Calculated properties

With CCSD(T)//ωB97X-D3(BJ), we obtain for the gas-phase ligand exchange PtHCl(CO)2 + SiH4 → PtH2(CO)2 + SiH3Cl (remark: not checked against measurements) a molar reaction enthalpy Δ_rH at T = 298 K of -40.0 kJ mol⁻¹.
With ωB97M-V//ωB97X-D3(BJ), we obtain for the exchange reaction Pt(CH3)Cl(CO)2(g) + Al(CH3)3(g) → Pt(CH3)2(CO)2(g) + Al(CH3)2Cl(g) (remark: not checked against measurements) a molar reaction enthalpy Δ_rH at T = 298 K of -73.0 kJ mol⁻¹, a Gibbs free energy of the products relative to the reactants at 100 °C and 1 bar of -74.3 kJ mol⁻¹, a Gibbs free energy of the products relative to the reactants at 200 °C and 1 bar of -74.8 kJ mol⁻¹, a Gibbs free energy of the products relative to the reactants at 300 °C and 1 bar of -75.4 kJ mol⁻¹ and a Gibbs free energy of the products relative to the reactants at 400 °C and 1 bar of -75.9 kJ mol⁻¹.
With ωB97M-V//ωB97X-D3(BJ), we obtain for the gas-phase oxidative-addition pathway from PtCl2(CO) + SiHCl3 to PtH(SiCl3)Cl2(CO) (remark: this method missed its lab check on transition metals' reaction enthalpies; a species has a lower, rearranged form) a molar reaction enthalpy Δ_rH at T = 298 K of -113.5 kJ mol⁻¹, a Gibbs free energy of the products relative to the reactants at 100 °C and 1 bar of -48.3 kJ mol⁻¹, a Gibbs free energy of the products relative to the reactants at 200 °C and 1 bar of -30.0 kJ mol⁻¹, a Gibbs free energy of the products relative to the reactants at 300 °C and 1 bar of -12.0 kJ mol⁻¹ and a Gibbs free energy of the products relative to the reactants at 400 °C and 1 bar of 6.1 kJ mol⁻¹.
Calculations on the gas-phase oxidative addition MoHCp(CO)2 + H2O → MoH2Cp(OH)(CO)2 with PBE0-D3(BJ)//ωB97X-D3(BJ) (remark: the same calculation in ωB97M-V missed its lab check on transition metals' reaction enthalpies) yield a molar reaction enthalpy Δ_rH at T = 298 K of -29.4 kJ mol⁻¹.
Calculations on gas-phase silyl group transfer between MoOF4 and Si2Cl6 producing MoO(SiCl3)F3 and SiCl3F with ωB97M-V//ωB97X-D3(BJ) (remark: not checked against measurements) yield a molar reaction enthalpy Δ_rH at T = 298 K of -54.3 kJ mol⁻¹, a Gibbs free energy of the products relative to the reactants at 100 °C and 1 bar of -61.3 kJ mol⁻¹, a Gibbs free energy of the products relative to the reactants at 200 °C and 1 bar of -63.6 kJ mol⁻¹, a Gibbs free energy of the products relative to the reactants at 300 °C and 1 bar of -65.9 kJ mol⁻¹ and a Gibbs free energy of the products relative to the reactants at 400 °C and 1 bar of -68.2 kJ mol⁻¹.
With ωB97M-V//ωB97X-D3(BJ), we obtain for the gas-phase protolysis Co(Me-amd)2 + HCOOH → Co(Me-amd)(HCOO) + HMe-amd (HMe-amd: N,N'-dimethylacetamidine, Me-amd: N,N'-dimethylacetamidinate) (remark: this method missed its lab check on transition metals' reaction enthalpies) a molar reaction enthalpy Δ_rH at T = 298 K of -28.8 kJ mol⁻¹, a Gibbs free energy of the products relative to the reactants at 100 °C and 1 bar of -36.0 kJ mol⁻¹, a Gibbs free energy of the products relative to the reactants at 200 °C and 1 bar of -38.5 kJ mol⁻¹, a Gibbs free energy of the products relative to the reactants at 300 °C and 1 bar of -41.2 kJ mol⁻¹ and a Gibbs free energy of the products relative to the reactants at 400 °C and 1 bar of -43.9 kJ mol⁻¹.
With PBE0-D3(BJ)//ωB97X-D3(BJ), we obtain for the gas-phase protolysis Mo((CH3)3CN)2(N(CH3)2)2 + N2H4 → Mo((CH3)3CN)2(N(CH3)2)(NH2NH) + HN(CH3)2 (remark: the same calculation in ωB97M-V missed its lab check on transition metals' reaction enthalpies) a molar reaction enthalpy Δ_rH at T = 298 K of 3.0 kJ mol⁻¹.
Calculations on the protonolysis reaction InF3(g) + HBr(g) → InBrF2(g) + HF(g) with CCSD(T)//ωB97X-D3(BJ) yield a molar reaction enthalpy Δ_rH at T = 298 K of -82.5 kJ mol⁻¹.
Calculations on the gas-phase oxidative addition WCp2 + Cl2 → WCp2Cl2 with PBE0-D3(BJ)//ωB97X-D3(BJ) (remark: the same calculation in ωB97M-V missed its lab check on transition metals' reaction enthalpies; strong spin-orbit coupling is left out) yield a molar reaction enthalpy Δ_rH at T = 298 K of -442.4 kJ mol⁻¹.
With CCSD(T)//ωB97X-D3(BJ), we obtain for the gas-phase ligand exchange HfH(CH3O)3 + BH3 → HfH2(CH3O)2 + BH2OCH3 (remark: not checked against measurements) a molar reaction enthalpy Δ_rH at T = 298 K of 36.0 kJ mol⁻¹.
With PBE0-D3(BJ)//ωB97X-D3(BJ), we obtain for the gas-phase ligand exchange IrF6 + In(CH3)3 → Ir(CH3)F5 + In(CH3)2F (remark: not checked against measurements; strong spin-orbit coupling is left out) a molar reaction enthalpy Δ_rH at T = 298 K of -115.8 kJ mol⁻¹.
With PW6B95-D3(BJ)//ωB97X-D3(BJ), we obtain for the exchange reaction MoO(CH3)2Cl2(g) + Al(CH3)3(g) → MoO(CH3)3Cl(g) + Al(CH3)2Cl(g) (remark: not checked against measurements) a molar reaction enthalpy Δ_rH at T = 298 K of -53.6 kJ mol⁻¹.
With PW6B95-D3(BJ)//ωB97X-D3(BJ), we obtain for the gas-phase protolysis TaH3Cp2 + CH3CH2OH → TaH3(CH3CH2O)Cp + CpH (remark: the same calculation in ωB97M-V missed its lab check on transition metals' reaction enthalpies) a molar reaction enthalpy Δ_rH at T = 298 K of 83.4 kJ mol⁻¹.
With ωB97M-V//ωB97X-D3(BJ), we obtain for the abstraction reaction GeH4 + CF3 → GeH3 + CHF3 in the gas phase a molar reaction enthalpy Δ_rH at T = 298 K of -90.4 kJ mol⁻¹, a Gibbs free energy of the products relative to the reactants at 100 °C and 1 bar of -93.2 kJ mol⁻¹, a Gibbs free energy of the products relative to the reactants at 200 °C and 1 bar of -93.9 kJ mol⁻¹, a Gibbs free energy of the products relative to the reactants at 300 °C and 1 bar of -94.5 kJ mol⁻¹ and a Gibbs free energy of the products relative to the reactants at 400 °C and 1 bar of -95.0 kJ mol⁻¹.
With CCSD(T)//ωB97X-D3(BJ), we obtain for the gas-phase abstraction Al(CH3CH(CH3)O)(CH3)2 + Br → Al(CH3CH(CH3)O)(CH2)(CH3) + HBr a molar reaction enthalpy Δ_rH at T = 298 K of 46.5 kJ mol⁻¹.
With PW6B95-D3(BJ)//ωB97X-D3(BJ), we obtain for the exchange reaction SiF4(g) + AlI3(g) → SiF3I(g) + AlFI2(g) (remark: not checked against measurements) a molar reaction enthalpy Δ_rH at T = 298 K of 49.0 kJ mol⁻¹.